Task: estimate the PET-OMat-S (machine-learned potential) result for Ni2CoRu3WTi [P-4m2].
Answer: alloy formation enthalpy from the P-4m2 parent compounds TiWRu3Co3 and TiWRu3Ni3 -5.252 meV/atom